Simulation summary

amorphous In-Ga-Zn oxide (In:Ga:Zn = 1:3:6), Zn atom (bonded to 4 O at 1.90 to 2.08 Å), defect-free, quenched sample 2 by r2SCAN with semicore states (remark: such values missed their lab check; a learned potential made the glass) -> ⁶⁷Zn NQCC (C_Q) 20.7 MHz
Ru(CO)$_{3}$* on mixed Ru/Si-terminated RuSi(110) (CsCl structure) by optB88-vdW//rev-vdW-DF2 (remark: the same calculation in rev-vdW-DF2 missed its lab check) -> ΔE$_{f}$ [Ru(s), CH$_{4}$(g), H$_{2}$O(g), H$_{2}$(g) reference] 4.04 eV
gaseous Ru(CO)(PH3), name: carbonyl(phosphine)ruthenium by ωB97M-V//ωB97X-D3(BJ) (remark: not checked against measurements; unsure, as CCSD(T) disagrees; a ground state's spin is unsure) -> vertical electron affinity (VEA) 0.72 eV, adiabatic electron affinity 0.81 eV
gaseous CF3CF2CH3, name: 1,1,1,2,2-pentafluoropropane by PBE0-D3(BJ)//ωB97X-D3(BJ) -> first vertical ionization energy 12.55 eV, adiabatic IP 11.18 eV
Rh adatom on free-standing graphene with a hexavacancy (one six-membered ring missing) whose 6 rim atoms are replaced by O by rev-vdW-DF2 on r2SCAN+rVV10 geometries (remark: the same calculation in r2SCAN+rVV10 missed its lab check) -> E$_{b}$ at the lowest-energy site, relative to the free atom (positive = bound) 2.20 eV, energy of the transition state for crossing the sheet, with the free atom as zero -0.49 eV, lowest-energy-site energy with respect to an adatom on the pristine monolayer -0.43 eV, energy at the through-sheet saddle point with respect to an adatom on the defect-free sheet 1.28 eV
AlN(0001) with three NH$_{2}$ and one NH$_{3}$ per four surface Al atoms (one adsorbate on each), band of the rock of NH2 bonded to Al (mixed with the wag of NH2 bonded to Al; rock of NH3 bonded to Al; the highest in wavenumber of 3 such; 5 modes per cell), 1.0 nm² surface cell by PBEsol (remark: not checked against measurements; the slab has an unscreened polarization field) -> I$_{IR}$ per cell (E ⊥ surface) 26 km/mol
gas-phase reaction GaMe3 + H2S → GaMe2(SH) + CH4 by transition-state theory on ωB97M-V//PBE0-D3(BJ) (remark: not checked against measurements; the barrier from the reactants' complex may be much higher) -> lg(k′/s⁻¹) at 200 °C and 100 Pa coreactant partial pressure, pseudo-first-order -3.5, lg(k′/s⁻¹) at 300 °C and 100 Pa coreactant partial pressure, pseudo-first-order -2.4, lg(k′/s⁻¹) at 400 °C and 100 Pa coreactant partial pressure, pseudo-first-order -1.6
α-cristobalite SiO$_{2}$(101) with 4.9 single Si-OH groups per nm², reaction O-H* + HfCp(NMe2)3 → O-Hf(NMe2)3* + CpH (first ligand exchange), 1.63 nm² supercell by HSE06-D3(BJ)//r2SCAN+rVV10 (remark: r2SCAN+rVV10 missed its lab check on barriers; a higher saddle may lie on the way; includes a rearrangement after desorption) -> overall reaction barrier, maximum energy rise from any state to a subsequent state, including product desorption 0.95 eV
amorphous In-Zn oxide (In:Zn = 1:3), Zn atom (bonded to 4 O and 1 H; to 4 O without the defect; 1.88 Å from the defect) at an O vacancy holding one H (charge -1; as H on metal; the missing O was bonded to 1 In and 3 Zn; nearest metals Zn at 1.5 Å, Zn at 1.7 Å, Zn at 1.8 Å, Zn at 2.6 Å and Zn at 2.9 Å) by LAK on r2SCAN geometries (remark: such values missed their lab check; a learned potential made the glass; metals trap two of the electrons, and in HSE06 such forms are almost never as stable as charge +1) -> ⁶⁷Zn NQCC (C_Q) -18.0 MHz
third transition state in the aqueous cleavage of the Si-Ge bond of Si(GeH3)(OH)2-GeH3 (a cluster model of SiGe) by water (helped by ethylenediamine), 3 further explicit waters, etchant at 1 mol/L, associative path; at this point: H transfer by B3LYP-D4/C-PCM -> silicon–germanium separation along the bond to the leaving group 4.115 angstrom, imaginary frequency magnitude 1434 1/cm
an NbOI2-type monolayer of NbOCl2, in a form that is antipolar, with alternate rows of cells reversed, on the polar form's lattice by r2SCAN+rVV10 (remark: not checked against measurements) -> E$_{tot}$ − E$_{tot}$(polar) 0.3 meV per 8-atom cell
bare Ru(0001), O atom (bonded to Mo, and to Ru of the surface; one of 2 alike) of intact adsorbed MoO2Cl2, coverage 0.99 per nm² by r2SCAN on r2SCAN+rVV10 geometries (remark: partly dissociated, with a bond stretched by over 18%; at best metastable, as a reacted form is lower) -> O Bader charge (ground state) -0.89 e, Q$_{Bader}$ of O (final state, incl. core-hole charge) -0.64 e, adsorbate Bader electron gain in the core-hole state (overstates charge transfer) 0.84
CH$_{2}$C(CH)CH$_{2}$ on Al-terminated θ-CuAl$_{2}$(001) by r2SCAN+rVV10//rev-vdW-DF2 (remark: the same calculation in rev-vdW-DF2 missed its lab check; the surface itself rearranges) -> formation energy relative to CH$_{4}$(g) and H$_{2}$(g) 3.74 eV
gaseous RuCl(NH2)⁻, anion of: amidochlororuthenium by ωB97M-V//ωB97X-D3(BJ) -> spin multiplicity of the lowest electronic state 4
elementary step CH$_{2}$OH* + * → CH$_{2}$* + OH* on Si-terminated NbSi$_{2}$(10$\bar{1}$2) by optB88-vdW//rev-vdW-DF2 (remark: the same calculation in rev-vdW-DF2 missed its lab check) -> intrinsic activation energy of the surface step, from the adsorbed reactant 0.79 eV
H/Si(001)-(2×1) surface, neutral N atom on Si's site, cell area 2.36 nm² by r2SCAN+rVV10 -> change in the cell's outward dipole (with N in the top atomic layer, without that site's H, from the slab with N in the ninth atomic layer) -0.01 e Å